r2SCAN meta-GGA predicts that Pt3Zn7 [Imm2] has a bulk modulus of 107 GPa.